Simulation summary

Au2Li6IBr3 (C2) by r2SCAN -> mass density 5.205 g/cm³, average nearest-neighbor distance 2.695 Å, cell length a 6.799 Å, cell length b 11.81 Å, c 6.786 Å, angle between the a and c axes of the conventional cell 110.1 deg
CuNa2SbS4 (I-42m) by HSE06 (remark: doubtful) -> directionally averaged hole effective mass (harmonic mean) 1.129 mₑ
ZnAg3 (I4/mmm) by PBEsol -> basal-plane resistivity due to electron-phonon scattering at 300 K 3.865 μΩ cm, ρph(300 K) along c 3.978 μΩ cm, total EPC strength λ 0.264, electron mean free path (EMFP) at 300 K 21.71 nm
TaHf3CN3 (Pm-3m) by r2SCAN -> mean atomic volume 11 Å3/atom